Computed values

Task: estimate the HISS result for SnLa6SiC2 (Fm-3m).
Answer: highest zone-centre vibration of the computed cell 415.5 cm⁻¹, Poisson's ratio (Hill average) 0.216, longitudinal speed of sound in a polycrystal 4.754 km/s, transverse speed of sound in a polycrystal 2.861 km/s and elastic Debye temperature 311.1 K